Q: What does LDA give for a bilayer of α-In2Se3-type In2S3 (fourfold side up) on α-In2Se3-type In2S3 (fourfold side down) in AbBcA AcBbA stacking (anion positions in capital letters, lowest atomic plane first) (remark: not checked against measurements; a layer's own planes slip at some shifts, so it may keep its form only by symmetry)?
A: The relative energy ΔE (reference: AbBcA BaCcB stacking) is 85.74 meV per unit cell and the vdW gap d<sub>vdW</sub> (atomic plane to atomic plane) is 3.641 Å.

Task: estimate the ωB97M-V//ωB97X-D3(BJ) result for the gas-phase dissociative ionization e⁻ + Al(OEt) → Al + OEt⁺ (rearranged) + 2 e⁻ (remark: not checked against measurements).
Answer: minimum energy thermochemically required for the reaction at 0 K 11.32 eV

Task: estimate the scalar-relativistic r2SCAN result for an isolated pair of neutral Ta and Tl atoms (lowest electronic state found, positive if the Tl end is positive).
Answer: net electric dipole at a pair distance of 1.6 Å -2.68 D, net electric dipole at a pair distance of 1.8 Å -1.79 D, net electric dipole at a pair distance of 2 Å -1.00 D, net electric dipole at a pair distance of 2.2 Å -1.21 D, net electric dipole at a pair distance of 2.4 Å -1.24 D and net electric dipole at a pair distance of 2.6 Å 0.37 D

Task: estimate the r2SCAN with semicore states result for a Zn atom (bonded to 5 O at 1.97 to 2.47 Å) in amorphous In-Ga-Zn oxide (In:Ga:Zn = 3:2:1) (defect-free, quenched sample 2) (remark: such values missed their lab check; a learned potential made the glass).
Answer: nuclear quadrupole coupling constant C_Q of ⁶⁷Zn 14.7 MHz

Q: What does HSE06 give for the Si<sub>Zn</sub>–V<sub>Zn</sub> center in zincite (zinc(II) oxide) (charge +2, spin 1, about Cs symmetry, nucleus: O with 4 Zn at 1.95 to 1.98 Å, 3.03 Å from the atom with the most spin, mean of 2 alike)?
A: The ¹⁷O A-tensor eigenvalue of smallest magnitude is 0.89 MHz, the intermediate-magnitude principal value of the ¹⁷O hyperfine tensor is 0.93 MHz, the ¹⁷O HFC principal value A<sub>ii</sub> (greatest in magnitude) is -7.47 MHz and the core contribution to the ¹⁷O Fermi contact term is 2.31 MHz.

Task: estimate the ωB97M-V//r2SCAN+rVV10 result for the reaction O-H* + Hf(NMe2)4 → O-Hf(NMe2)3* + HNMe2 (Hf(NMe2)4 = tetrakis(dimethylamido)hafnium) at a full inhibitor layer of bis(dimethylamino)dimethylsilane (bound by SiMe2(NMe2)2 + H* → SiC4H12N* + C2H7N; 2.0 per nm²), less one molecule per cell, on β-Si3N4(0001) with 6.0 OH and 6.0 NH per nm² (1.50 nm² cell) (remark: not checked against measurements; an unconfirmed saddle; the slab has a lower form).
Answer: transition-state energy relative to the separated reactants -1.13 eV, E<sub>a</sub> from the adsorbed state 0.07 eV and increase in TS energy caused by the inhibitor, relative to the uninhibited surface, each at its best site -0.27 eV

Q: What does scalar-relativistic MP2 give for a two-atom system of uncharged N and Bi in free space (state: lowest found, energy reference: free atoms) (remark: not checked against measurements)?
A: The interatomic potential energy U(r) at r = 0.3 Å is 3732.3 eV, the interatomic potential energy U(r) at r = 0.35 Å is 2527.4 eV, the interatomic potential energy U(r) at r = 0.4 Å is 1779.5 eV, the interatomic potential energy U(r) at r = 0.45 Å is 1290.0 eV, the interatomic potential energy U(r) at r = 0.5 Å is 953.2 eV and the interatomic potential energy U(r) at r = 0.6 Å is 539.0 eV.

Q: What does r2SCAN molecular dynamics give for the recoil ejection of Mo from the surface of adsorbate-free Mo(211) (outermost Mo atom (8 Mo–Mo bonds to the surface) given a recoil energy of 7.444 eV along the outward normal, 0.97 nm² cell, 0 K, single trajectory)?
A: The E<sub>kin</sub>,⊥ of the Mo atom at 14.89 fs is 6.09 eV, the E<sub>kin</sub>,⊥ of the Mo atom at 28.43 fs is 4.67 eV, the E<sub>kin</sub>,⊥ of the Mo atom at 47.36 fs is 3.34 eV, the E<sub>kin</sub>,⊥ of the Mo atom at 69.83 fs is 2.32 eV, the E<sub>kin</sub>,⊥ of the Mo atom at 92.15 fs is 1.65 eV and the E<sub>kin</sub>,⊥ of the Mo atom at 124.73 fs is 1.06 eV.

Task: estimate the r2SCAN+rVV10 result for a vacuum-separated ZrO<sub>2</sub> (011) slab containing 8 cation planes and constructed from the non-centrosymmetric orthorhombic structure (space group Pca2_1) (top and bottom surfaces each losing 2 O per 38 Å² cell and gaining 2 F per O lost, polar direction c) (remark: not checked against measurements; it may have no barrier to the lower form; only metastable; the k-mesh can miss a band edge).
Answer: depth of the bulk conduction band minimum below the vacuum level of the positive polar face 4.42 eV and EA (bulk band edge, negative polar face) 5.88 eV

Task: estimate the transition-state theory on r2SCAN+rVV10 result for Mo(C6H6)2 adsorbed on amorphous HfO2 with 6.7 OH per nm² (1.19 nm² cell, gas at 10 Pa) (remark: not checked against measurements; a structure isn't fully relaxed; one patch of a glass that a learned potential made).
Answer: log10 of the equilibrium site occupancy (fraction of sites) by the intact molecule at 250 °C, neglecting reactions -2.2

Q: What does HSE06 on r2SCAN+rVV10 geometries give for a vacuum-separated Hf<sub>0.5</sub>Zr<sub>0.5</sub>O<sub>2</sub> (011) slab containing 8 cation planes and constructed from the non-centrosymmetric orthorhombic structure (space group Pca2_1) (polar axis c, Hf and Zr in alternate planes, with 1 × (O replaced by N on the positive face and H⁺ added on the negative face) per 37 Å² cell) (remark: not checked against measurements; sensitive to the arrangement of H; the k-mesh can miss a band edge)?
A: The ionization energy at the positive polar face is 6.57 eV, the ionization energy (IE) at the face with negative polarization charge is 6.24 eV, the E<sub>ea</sub> (positively polarised face) is 1.75 eV, the EA (negative polar face) is 1.42 eV and the theoretical band gap (counting any surface states) is 4.82 eV.

Task: estimate the HSE06 on r2SCAN geometries result for an O atom (bonded to 4 In; 2.85 Å from the defect) at an O vacancy (charge +2; the missing O was bonded to 2 In and 1 Zn; nearest metals In at 2.1 Å, Zn at 2.2 Å, In at 2.6 Å, In at 3.3 Å and In at 3.4 Å) in amorphous oxide with a metal composition of In:Ga:Zn = 10:1:1 (remark: such values missed their lab check; a learned potential made the glass; the sign means little, as η is near 1).
Answer: ¹⁷O quadrupole coupling constant (C_Q) 1.15 MHz

Task: estimate the rev-vdW-DF2 result for Co(CO)<sub>3</sub>(NO) adsorbed on a silicon-terminated CoSi<sub>2</sub>(111) slab precovered with 2.7 cobalt atoms per nm² (periodic surface cell of 1.12 square nanometres) (remark: an adsorbed state may be short-lived; it may split as it lands).
Answer: maximum Co-C bond length within the adsorbate 1.86 Å, maximum C-O bond length within the adsorbate 1.20 Å, intra-adsorbate Co–N bond length 1.84 Å and intra-adsorbate N–O bond length 1.20 Å

Task: estimate the r²SCAN result for an In atom (bonded to 5 O; to 6 O without the defect; 3.89 Å from the defect) at an O vacancy holding one H (charge +1; as H on metal; the missing O was bonded to 3 In and 1 Ga; nearest metals In at 2.1 Å, In at 2.4 Å, In at 2.5 Å, Ga at 3.2 Å and Ga at 3.4 Å) in indium gallium oxide (amorphous, 3 In per 1 Ga) (remark: not checked against measurements; a learned potential made the glass; includes a lasting rearrangement of the glass; without the cell's charged background, about 0.2 eV higher per unit of positive charge; with the core hole its sign may differ).
Answer: initial-state chemical shift of the In 1s binding energy from its mean in the defect-free film -0.29 eV and initial-state ΔBE(In 1s) vs. the same atom without the defect -0.09 eV

Q: What does r²SCAN give for Si• with Ge, O and Si back bonds near the interface of HfO<sub>2</sub>/SiO<sub>2</sub> on Si<sub>0.75</sub>Ge<sub>0.25</sub>(001) coherently strained to Si (0.6 Å into the Si0.75Ge0.25 from interface 1, the upper (001) face of Si0.75Ge0.25 against SiO2, total charge 0, reaction: Si• + HF → Si-F + H) (remark: one path at one site in one model; the released atom ends up bonded, not free; the reactants have a lower arrangement; not checked against measurements)?
A: The relative energy of the initial state (zero: separated neutral dangling bond and HF gas molecule) is -0.21 eV.

Q: What does HSE06 give for F adsorbed on free-standing monolayer 1T-ZrS<sub>2</sub> (remark: depends on the cell's size; not checked against measurements)?
A: The neutral defect formation energy referenced to F<sub>2</sub> gas is -1.24 eV.

Q: What does TASK on r2SCAN geometries give for indium-doped germanium (Fd-3m) with a substitutional dopant concentration of 8.1×10²⁰ cm⁻³ (1.85 at.%) (periodic neutral impurities, r2SCAN lattice of the undoped host, spin-orbit coupling neglected, conduction band minimum taken at the L point) (remark: not checked against measurements)?
A: The number of mobile holes per impurity atom is 1.

Q: What does r²SCAN give for random hcp Ru<sub>0.667</sub>Ir<sub>0.333</sub> at half of a 1/3[1-100] displacement on (0001) (without solute segregation) (remark: not checked against measurements)?
A: The generalized stacking fault energy per unit area is 897 mJ/m².

Task: estimate the r²SCAN result for an O atom (bonded to 1 In and 3 Zn; 3.49 Å from the defect) at interstitial H (charge +1; as a hydroxyl; nearest metals Zn at 2.5 Å, In at 2.6 Å, In at 2.6 Å, Zn at 2.6 Å and Zn at 2.9 Å) in indium zinc oxide (amorphous, 1 In per 1 Zn) (remark: not checked against measurements; a learned potential made the glass; includes a lasting rearrangement of the glass; without the cell's charged background, about 0.2 eV higher per unit of positive charge; with the core hole its sign may differ).
Answer: initial-state chemical shift of the O 1s binding energy from its mean in the defect-free film 0.35 eV and initial-state ΔBE(O 1s) vs. the same atom without the defect -0.04 eV

Task: estimate the ωB97M(2)//PBE0-D3(BJ) result for the gas-phase reaction SnH3(OH) → SnH2 + H2O (remark: not checked against measurements).
Answer: ΔH‡_298K for a single step 208.6 kJ mol⁻¹

Task: estimate the transition-state theory on rev-vdW-DF2//r2SCAN+rVV10 result for bis(cyclopentadienyl)ruthenium adsorbed on a full inhibitor layer of acetylacetone (enol) (bound by Hacac → C5H7O2* + ½ H2; 2.7 per nm²), less one molecule per cell, on bare Cu(111) (1.48 nm² cell) (remark: not checked against measurements; with estimated vibrations).
Answer: Arrhenius activation energy E<sub>a</sub>,des for desorption of the intact molecule, T = 250 °C 0.72 eV, common logarithm of k<sub>des</sub> in s⁻¹ for the molecularly adsorbed species leaving intact at 150 °C 7.6, common logarithm of k<sub>des</sub> in s⁻¹ for the molecularly adsorbed species leaving intact at 250 °C 9.3 and common logarithm of k<sub>des</sub> in s⁻¹ for the molecularly adsorbed species leaving intact at 350 °C 10.4

Task: estimate the r2SCAN+rVV10 result for wurtzite-structure ZnO with 50% of its cation sites occupied by Mg (film orientation (0001), -1% biaxial strain, Zn<sub>24</sub>Mg<sub>24</sub>O<sub>48</sub> simulation cell, one quasi-random structure).
Answer: volumetric mass density 4.349 g/cm3, effective frequency of polar phonons polarized perpendicular to c 470 1/cm and effective polar phonon frequency along c 435 1/cm

Task: estimate the HSE06 (relaxed in HSE06) result for H interstitial in low-density amorphous InGaZnO<sub>4</sub> (4.75 g/cm³) (Fermi level at the conduction band edge, relative to ½H<sub>2</sub>) (remark: a learned potential made the glass; not checked against measurements).
Answer: root-mean-square deviation of the formation energy from its site average, charge +1 0.24 eV and standard deviation σ of the site-resolved formation energies at charge -1 (hydridic H only at charge -1) 0.35 eV

Task: estimate the optB88-vdW//rev-vdW-DF2 result for the reaction Ti(N(CH3)2)Cl2* → Ti(N(CH3)2)Cl* + Cl* on Si-terminated C54-TiSi2(111) (remark: the same calculation in rev-vdW-DF2 missed its lab check).
Answer: activation energy from the adsorbed reactant 0.49 eV